mercury(II) hexafluorosilicate (HgSiF6) [R-3] by PBEsol → static permittivity 7.2
Ag2Au2SnPbO4 [C2] by r²SCAN (remark: doubtful) → static permittivity 14.4